With r²SCAN, we obtain for CeSi3N5 (space group P212121) (at 600 K) a phonon frequency below which 50% of the heat is carried for a grain size of 100 nm of 82 cm-1 and a phonon frequency below which 90% of the heat is carried for a grain size of 100 nm of 472 cm-1. Calculations on orthorhombic Al2 Eu1 Se4 (space group #66) (absolute temperature 600 K) with r2SCAN+rVV10 yield a phonon frequency below which 50% of the heat is carried for a grain size of 100 nm of 51 cm-1 and a phonon frequency below which 90% of the heat is carried for a grain size of 100 nm of 187 cm-1. Calculations on triclinic K1 Nd1 O8 S2 (space group #2) (absolute temperature 300 K) with r²SCAN yield a phonon frequency below which 50% of the heat is carried for a grain size of 100 nm of 51 cm-1 and a phonon frequency below which 90% of the heat is carried for a grain size of 100 nm of 205 cm-1. Calculations on cubic Cr4 Fe1 Li1 O8 (space group #216) (absolute temperature 300 K) with r2SCAN+U yield a phonon frequency below which 50% of the heat is carried for a grain size of 100 nm of 122 cm-1 and a phonon frequency below which 90% of the heat is carried for a grain size of 100 nm of 255 cm-1. Calculations on calcite-type AlBO3 (space group R-3c) (at 300 K) with r²SCAN yield a phonon frequency below which 50% of the heat is carried for a grain size of 100 nm of 250 cm-1 and a phonon frequency below which 90% of the heat is carried for a grain size of 100 nm of 401 cm-1. With r²SCAN, we obtain for orthorhombic Li2 O6 P1 V1 (space group #33) (absolute temperature 300 K) a phonon frequency below which 50% of the heat is carried for a grain size of 100 nm of 75 cm-1 and a phonon frequency below which 90% of the heat is carried for a grain size of 100 nm of 180 cm-1. Calculations on Li4SrP2 (space group R-3m) (at 300 K) with r²SCAN yield a phonon frequency below which 50% of the heat is carried for a grain size of 100 nm of 93 cm-1 and a phonon frequency below which 90% of the heat is carried for a grain size of 100 nm of 238 cm-1. With r²SCAN, we obtain for tetragonal TbVO4 (terbium vanadate) (space group #141) (absolute temperature 600 K) a phonon frequency below which 50% of the heat is carried for a grain size of 100 nm of 72 cm-1 and a phonon frequency below which 90% of the heat is carried for a grain size of 100 nm of 315 cm-1. With r2SCAN+rVV10, we obtain for monoclinic GeSb (germanium antimonide) (space group #12) (absolute temperature 300 K) a phonon frequency below which 50% of the heat is carried for a grain size of 100 nm of 50 cm-1 and a phonon frequency below which 90% of the heat is carried for a grain size of 100 nm of 83 cm-1. Calculations on monoclinic B5 Ba2 Li1 O10 (space group #11) (absolute temperature 600 K) with r²SCAN yield a phonon frequency below which 50% of the heat is carried for a grain size of 100 nm of 70 cm-1 and a phonon frequency below which 90% of the heat is carried for a grain size of 100 nm of 790 cm-1. Calculations on Y3MgAlS7 (space group P63) (at 600 K) with r²SCAN yield a phonon frequency below which 50% of the heat is carried for a grain size of 100 nm of 48 cm-1 and a phonon frequency below which 90% of the heat is carried for a grain size of 100 nm of 190 cm-1. Calculations on tetragonal Co1 O4 Zn2 (space group #91) (absolute temperature 600 K) with r2SCAN+U yield a phonon frequency below which 50% of the heat is carried for a grain size of 100 nm of 68 cm-1 and a phonon frequency below which 90% of the heat is carried for a grain size of 100 nm of 150 cm-1.